Computed values

The La-Ta pair (La(Zr)–Ta(Zr)) in monoclinic ZrO2 (space group No. 14) (charge +1, spin 1/2, about C1 symmetry, nucleus: O with 3 Zr at 2.06 to 2.16 Å, 2.79 Å from the atom with the most spin) was studied in PBEsol on HSE06 geometries (remark: a lower, rearranged state exists), where its isotropic ¹⁷O HFCC equals -2.49 MHz, its electron–nuclear dipolar coupling constant T for ¹⁷O (A∥ = A_iso + 2T) equals -5.48 MHz and its Voronoi atomic spin population ρ equals 0.034 electrons.
A Rh-for-Hf substitution in monoclinic HfO2 (space group No. 14) (charge -2, spin 1/2, about C1 symmetry, nucleus: O with 3 Hf at 2.07 to 2.12 Å, 2.81 Å from the atom with the most spin) was studied in HSE06, where its isotropic ¹⁷O HFCC equals -3.45 MHz, its electron–nuclear dipolar coupling constant T for ¹⁷O (A∥ = A_iso + 2T) equals -1.08 MHz, its ¹⁷O nuclear quadrupole coupling e²Qq/h equals 2.31 MHz, its asymmetry parameter η equals 0.36, its Voronoi atomic spin population ρ equals 0.006 electrons and its p-projected spin magnetization within the atom's PAW sphere equals 0.003 electrons.
Within HSE06, a Co-for-Al substitution in alpha-Al2O3 (space group No. 167) (charge -1, spin 3/2, about C3 symmetry, nucleus: O with 3 Al at 1.81 to 1.93 Å and 1 Co at 2.14 Å, 2.14 Å from the atom with the most spin, mean of 3 alike) is found to have an isotropic ¹⁷O HFCC of -11.8 MHz, an electron–nuclear dipolar coupling constant T for ¹⁷O (A∥ = A_iso + 2T) of -2.90 MHz, a ¹⁷O nuclear quadrupole coupling e²Qq/h of 2.42 MHz, an asymmetry parameter η of 0.65, a Voronoi atomic spin population ρ of 0.041 electrons and an integrated s spin density inside the atomic PAW sphere of 0.004 electrons.
Within DD-PBE0 on HSE06 geometries, Y on Ti's site next to interstitial H in anatase TiO2 (space group I41/amd) (charge +1, spin 1/2, about Cs symmetry, nucleus: O with 2 Ti at 2.13 Å and 1 Y at 2.34 Å, with the most spin) (remark: a lower, rearranged state exists) is found to have an isotropic ¹⁷O HFCC of -41.5 MHz, an electron–nuclear dipolar coupling constant T for ¹⁷O (A∥ = A_iso + 2T) of -126 MHz, a ¹⁷O nuclear quadrupole coupling e²Qq/h of -14.1 MHz and a Voronoi atomic spin population ρ of 0.864 electrons.
Within PBEsol on HSE06 geometries, a Mn-for-Hf substitution in tetragonal HfSiO4 (space group No. 141) (charge -1, spin 2, about C2v symmetry, nucleus: O with 1 Si at 1.60 Å and 1 Hf at 2.01 Å, 2.58 Å from the atom with the most spin, mean of 2 alike) is found to have an isotropic ¹⁷O HFCC of -3.82 MHz, an electron–nuclear dipolar coupling constant T for ¹⁷O (A∥ = A_iso + 2T) of -1.58 MHz, a ¹⁷O nuclear quadrupole coupling e²Qq/h of -3.03 MHz and a Voronoi atomic spin population ρ of 0.031 electrons.
The N-vacancy pair (N(O)–Va(Mg)) in rock-salt MgO (charge 0, spin 1/2, about Cs symmetry, nucleus: O with 1 N at 1.42 Å and 3 Mg at 1.99 to 2.29 Å, 1.42 Å from the atom with the most spin) was studied in HSE06 (remark: this charge is never the stable one), where its isotropic ¹⁷O HFCC equals -22.3 MHz, its electron–nuclear dipolar coupling constant T for ¹⁷O (A∥ = A_iso + 2T) equals -35.6 MHz, its ¹⁷O nuclear quadrupole coupling e²Qq/h equals -12.9 MHz, its asymmetry parameter η equals 0.51, its Voronoi atomic spin population ρ equals 0.196 electrons and its integrated s spin density inside the atomic PAW sphere equals 0.004 electrons.
The N-P pair (N(O)–P(Si)) in zircon-type ZrSiO4 (charge -1, spin 1/2, about C1 symmetry, nucleus: O with 1 P at 1.55 Å and 2 Zr at 2.25 to 2.27 Å, 2.27 Å from the atom with the most spin) was studied in PBEsol on HSE06 geometries (remark: this charge is never the stable one), where its isotropic ¹⁷O HFCC equals 4.95 MHz, its electron–nuclear dipolar coupling constant T for ¹⁷O (A∥ = A_iso + 2T) equals -0.37 MHz, its ¹⁷O nuclear quadrupole coupling e²Qq/h equals -4.79 MHz and its Voronoi atomic spin population ρ equals 0.024 electrons.
Within HSE06, a Pd-for-Zn substitution in zincite (ZnO) (charge +1, spin 3/2, about C3v symmetry, nucleus: O with 3 Zn at 2.01 to 2.02 Å and 1 Pd at 2.03 Å, 2.03 Å from the atom with the most spin, mean of 3 alike) is found to have an isotropic ¹⁷O HFCC of -22.6 MHz, an electron–nuclear dipolar coupling constant T for ¹⁷O (A∥ = A_iso + 2T) of -11.6 MHz, a ¹⁷O nuclear quadrupole coupling e²Qq/h of -3.71 MHz, an asymmetry parameter η of 0.15, a Voronoi atomic spin population ρ of 0.301 electrons and an integrated s spin density inside the atomic PAW sphere of 0.010 electrons.
Within HSE06, the Al-S pair (Al(Si)–S(O)) in α-quartz SiO2 (space group No. 154) (charge 0, spin 1/2, about C1 symmetry, nucleus: O with 2 Si at 1.59 to 1.62 Å, 3.02 Å from the atom with the most spin) is found to have an isotropic ¹⁷O HFCC of -2.80 MHz, an electron–nuclear dipolar coupling constant T for ¹⁷O (A∥ = A_iso + 2T) of -4.76 MHz, a ¹⁷O nuclear quadrupole coupling e²Qq/h of -5.33 MHz, an asymmetry parameter η of 0.28, a Voronoi atomic spin population ρ of 0.027 electrons and an integrated s spin density inside the atomic PAW sphere of 0.001 electrons.
Within HSE06, the Mg-Ta pair (Mg(Hf)–Ta(Hf)) in ordered Hf0.5Zr0.5O2 (space group No. 7) (polar orthorhombic phase, Hf and Zr in alternate (001) planes, charge -2, spin 1/2, about C1 symmetry, nucleus: O with 1 Ta at 2.12 Å, 2 Zr at 2.15 to 2.23 Å and 1 Hf at 2.25 Å, 2.12 Å from the atom with the most spin) is found to have an isotropic ¹⁷O HFCC of 1.28 MHz, an electron–nuclear dipolar coupling constant T for ¹⁷O (A∥ = A_iso + 2T) of -3.50 MHz, a ¹⁷O nuclear quadrupole coupling e²Qq/h of 0.87 MHz, an asymmetry parameter η of 0.82, a Voronoi atomic spin population ρ of 0.040 electrons and a p-projected spin magnetization within the atom's PAW sphere of 0.006 electrons.
F on O's site next to N on O's site in Si2N2O (space group Cmc21) (charge +1, spin 1/2, about Cs symmetry, nucleus: O with 2 Si at 1.62 to 1.63 Å, 5.18 Å from the atom with the most spin, mean of 2 alike) was studied in DD-PBE0 on HSE06 geometries, where its isotropic ¹⁷O HFCC equals -2.01 MHz, its electron–nuclear dipolar coupling constant T for ¹⁷O (A∥ = A_iso + 2T) equals -0.35 MHz, its ¹⁷O nuclear quadrupole coupling e²Qq/h equals -5.28 MHz and its Voronoi atomic spin population ρ equals 0.002 electrons.
Within PBEsol on HSE06 geometries, the Al-N pair (Al(Y)–N(O)) in cubic Y2O3 (charge 0, spin 1/2, on the Y site with 6 O at a mean 2.28 Å, about C1 symmetry, nucleus: O with 4 Y at 2.22 to 2.31 Å, 4.69 Å from the atom with the most spin) is found to have an isotropic ¹⁷O HFCC of -4.29 MHz, an electron–nuclear dipolar coupling constant T for ¹⁷O (A∥ = A_iso + 2T) of -2.12 MHz and a Voronoi atomic spin population ρ of 0.013 electrons.